Computed values

BaPd12B6 (R-3m) by DFT (r2SCAN) → nearest neighbours (Pd–B) 2.18 Å, nearest neighbours (Ba–Pd) 3.45 Å
monoclinic Ba2CuF6 (C2/m) by r²SCAN+U → nearest neighbours (Cu–F) 1.92 Å, nearest neighbours (Ba–F) 2.71 Å
orthorhombic ScPtGaAl (Cmc2_1) by DFT (r2SCAN) → nearest neighbours (Pt–Al) 2.53 Å, nearest neighbours (Pt–Ga) 2.55 Å, nearest neighbours (Sc–Pt) 2.77 Å
monoclinic TlBi2NpO8 (C2/m) by DFT (r2SCAN) → nearest neighbours (Np–O) 1.88 Å, nearest neighbours (Tl–O) 2.02 Å, nearest neighbours (Bi–O) 2.13 Å
rhombohedral SrScZn17 (R3m) by DFT (r2SCAN) → nearest neighbours (Zn–Zn) 2.54 Å, nearest neighbours (Sc–Zn) 2.97 Å, nearest neighbours (Sr–Zn) 3.17 Å
cubic K6VBr8 (Fm-3m) by r²SCAN+U+rVV10 → nearest neighbours (V–Br) 2.71 Å, nearest neighbours (K–Br) 3.22 Å
tetragonal Ti2NbAuN (P4/mmm) by DFT (r2SCAN) → nearest neighbours (Ti–N) 2.06 Å, nearest neighbours (Nb–N) 2.12 Å, nearest neighbours (Nb–Au) 2.92 Å
triclinic C6H6N2O5 (P-1) by r²SCAN+rVV10 → nearest neighbours (H–O) 0.98 Å, nearest neighbours (C–H) 1.08 Å, nearest neighbours (C–O) 1.22 Å, nearest neighbours (N–N) 1.32 Å, nearest neighbours (C–N) 1.33 Å
rhombohedral Mg6Zn7 (R-3m) by DFT (r2SCAN) → nearest neighbours (Zn–Zn) 2.55 Å, nearest neighbours (Mg–Mg) 2.84 Å
monoclinic Pt4BiP (C2/m) by DFT (r2SCAN) → nearest neighbours (Pt–P) 2.24 Å, nearest neighbours (Pt–Bi) 2.95 Å
Ba2MgPt4Ga3 (P-4m2) by DFT (r2SCAN) → nearest neighbours (Pt–Ga) 2.56 Å, nearest neighbours (Mg–Pt) 2.66 Å, nearest neighbours (Ba–Pt) 3.41 Å
La6SbAs2Te3 (C2/m) by r²SCAN+rVV10 → nearest neighbours (La–As) 3.04 Å, nearest neighbours (La–Sb) 3.17 Å, nearest neighbours (La–Te) 3.22 Å
cubic LiDyRhSb (F-43m) by DFT (r2SCAN) → nearest neighbours (Dy–Rh) 2.86 Å, nearest neighbours (Li–Dy) 2.86 Å, nearest neighbours (Li–Sb) 2.86 Å
NiPd2F9 (P321) by r²SCAN+U → nearest neighbours (Pd–F) 1.94 Å, nearest neighbours (Ni–F) 2.00 Å
tetragonal ZrNbGa (I4/mmm) by DFT (r2SCAN) → nearest neighbours (Nb–Nb) 2.73 Å, nearest neighbours (Zr–Ga) 2.81 Å
Chevrel phase LiMo6Se8 by DFT (r2SCAN) → nearest neighbours (Mo–Se) 2.54 Å, nearest neighbours (Li–Se) 2.55 Å